{"compound": "gaseous SiEtF3", "system": "name: ethyltrifluorosilane", "method": "binary-encounter-Bethe (BEB) theory on G0W0 levels//ωB97X-D3(BJ)", "remark": "not checked against measurements", "total ionisation cross section σ_ion for 15 eV electrons [Å²]": 0.350, "total ionisation cross section σ_ion for 20 eV electrons [Å²]": 2.15, "total ionisation cross section σ_ion for 30 eV electrons [Å²]": 5.82, "total ionisation cross section σ_ion for 50 eV electrons [Å²]": 9.44, "total ionisation cross section σ_ion for 70 eV electrons [Å²]": 10.7, "total ionisation cross section σ_ion for 100 eV electrons [Å²]": 11.0}
{"compound": "gaseous NbF4(NCO)", "system": "name: tetrafluoro(isocyanato)niobium", "method": "binary-encounter-Bethe (BEB) theory on G0W0 levels//ωB97X-D3(BJ)", "remark": "not checked against measurements", "total ionisation cross section σ_ion for 15 eV electrons [Å²]": 0.277, "total ionisation cross section σ_ion for 20 eV electrons [Å²]": 2.15, "total ionisation cross section σ_ion for 30 eV electrons [Å²]": 6.09, "total ionisation cross section σ_ion for 50 eV electrons [Å²]": 10.2, "total ionisation cross section σ_ion for 70 eV electrons [Å²]": 12.0, "total ionisation cross section σ_ion for 100 eV electrons [Å²]": 12.8}
{"compound": "gaseous GeF2(OH)2", "system": "name: difluorodihydroxygermane", "method": "binary-encounter-Bethe (BEB) theory on G0W0 levels//ωB97X-D3(BJ)", "remark": "not checked against measurements", "total ionisation cross section σ_ion for 15 eV electrons [Å²]": 0.187, "total ionisation cross section σ_ion for 20 eV electrons [Å²]": 1.54, "total ionisation cross section σ_ion for 30 eV electrons [Å²]": 4.24, "total ionisation cross section σ_ion for 50 eV electrons [Å²]": 7.09, "total ionisation cross section σ_ion for 70 eV electrons [Å²]": 8.20, "total ionisation cross section σ_ion for 100 eV electrons [Å²]": 8.60}
{"compound": "gaseous TiF3(OH)", "system": "name: trifluoro(hydroxo)titanium", "method": "binary-encounter-Bethe (BEB) theory on G0W0 levels//ωB97X-D3(BJ)", "remark": "not checked against measurements", "total ionisation cross section σ_ion for 15 eV electrons [Å²]": 0.128, "total ionisation cross section σ_ion for 20 eV electrons [Å²]": 1.51, "total ionisation cross section σ_ion for 30 eV electrons [Å²]": 4.10, "total ionisation cross section σ_ion for 50 eV electrons [Å²]": 6.83, "total ionisation cross section σ_ion for 70 eV electrons [Å²]": 8.03, "total ionisation cross section σ_ion for 100 eV electrons [Å²]": 8.60}
{"compound": "gaseous C2N2", "system": "name: cyanogen", "method": "binary-encounter-Bethe (BEB) theory on G0W0 levels//ωB97X-D3(BJ)", "remark": "not checked against measurements", "total ionisation cross section σ_ion for 15 eV electrons [Å²]": 0.152, "total ionisation cross section σ_ion for 20 eV electrons [Å²]": 1.36, "total ionisation cross section σ_ion for 30 eV electrons [Å²]": 3.29, "total ionisation cross section σ_ion for 50 eV electrons [Å²]": 5.21, "total ionisation cross section σ_ion for 70 eV electrons [Å²]": 5.81, "total ionisation cross section σ_ion for 100 eV electrons [Å²]": 5.89}
{"compound": "gaseous Al(CF3)Cl2", "system": "name: dichloro(trifluoromethyl)aluminium", "method": "binary-encounter-Bethe (BEB) theory on G0W0 levels//ωB97X-D3(BJ)", "remark": "not checked against measurements", "total ionisation cross section σ_ion for 15 eV electrons [Å²]": 0.844, "total ionisation cross section σ_ion for 20 eV electrons [Å²]": 3.54, "total ionisation cross section σ_ion for 30 eV electrons [Å²]": 8.01, "total ionisation cross section σ_ion for 50 eV electrons [Å²]": 12.1, "total ionisation cross section σ_ion for 70 eV electrons [Å²]": 13.3, "total ionisation cross section σ_ion for 100 eV electrons [Å²]": 13.4}
{"compound": "gaseous SiOF2", "system": "name: difluorooxosilicon", "method": "binary-encounter-Bethe (BEB) theory on G0W0 levels//ωB97X-D3(BJ)", "remark": "not checked against measurements", "total ionisation cross section σ_ion for 15 eV electrons [Å²]": 0.317, "total ionisation cross section σ_ion for 20 eV electrons [Å²]": 1.20, "total ionisation cross section σ_ion for 30 eV electrons [Å²]": 3.11, "total ionisation cross section σ_ion for 50 eV electrons [Å²]": 5.13, "total ionisation cross section σ_ion for 70 eV electrons [Å²]": 5.91, "total ionisation cross section σ_ion for 100 eV electrons [Å²]": 6.20}